Simulation summary

Q: What does r2SCAN give for MnPdTe (F-43m, no. 216)?
A: The density is 7.64 g/cm³, the energy above competing phases is 55 meV/atom, the cohesive energy is 3.66 eV/atom and the states at Fermi level is 0.02 per eV per atom.

Task: estimate the r2SCAN+U result for SrNiO3 (C2/m).
Answer: density 5.53 g/cm³ and energy above competing phases 48 meV/atom